Calculated properties

When a Zn substitutional on In in InAu$_2$Pd [#119] (1 in 8) is calculated with HSE06, the substitutional energy is 0.18 eV.
When a Zn substitutional on Co (site 1 of 2) in Al$_{16}$Co$_7$Ti$_6$ [#225] (1 in 7) is calculated with AM05 (remark: doubtful: it includes the strain energy of another functional's geometry), the substitutional energy is 1.47 eV.
We ran PET-OMat-S (machine-learned potential) on a Co substitutional on Pd (14-fold site) in Pd$_3$B [#62] (1 in 24) and found that its substitutional energy is 0.93 eV.
When an Au substitutional on Mo (11-fold site) in Al$_8$Mo$_3$ [#12] (1 in 9) is calculated with PBEsol, the substitutional energy is 0.80 eV.